Calculated properties

Task: estimate the r²SCAN+SOC result for free holes in brookite titanium dioxide.
Answer: thermopower at room temperature for a doping level of 1e+18 cm⁻³ 568 uV/K, thermopower at room temperature for a doping level of 1e+19 cm⁻³ 372 uV/K, thermopower at room temperature for a doping level of 1e+20 cm⁻³ 195 uV/K and thermopower at room temperature for a doping level of 1e+21 cm⁻³ 113 uV/K

Task: estimate the r²SCAN+rVV10 result for GaSr3P3 (No. 64) (at a temperature of 300 K).
Answer: lattice contribution to the thermal conductivity 2.6 W/(m·K), lattice thermal conductivity without isotope scattering 2.6 W/(m·K), phonon thermal conductivity κ_ph in grains of size 100 nm 1.6 W/(m·K), lattice contribution to the thermal diffusivity 1.8 mm²/s, constant-volume heat capacity 1.47 MJ/(m³ K) and anharmonic linewidth/frequency (heat-capacity-weighted, %) 2.1

Task: estimate the r²SCAN+U+rVV10 result for N3H12FeP2O6F4 (No. 11) (remark: has imaginary modes).
Answer: maximum imaginary frequency in the phonon spectrum (given as negative) -290 1/cm, upper limit of the phonon spectrum 3553 1/cm and highest LO phonon frequency at Γ 3553 1/cm

Task: estimate the r²SCAN+U and HSE06 result for MnCa2SbO6 (No. 11).
Answer: optical permittivity ε_opt 4.22, ionic permittivity 13.5, refractive index (RI) 2.05, optical anisotropy Δn 0.176, sub-gap reflectivity R 0.119 and α_el 14.6 Å³ per formula unit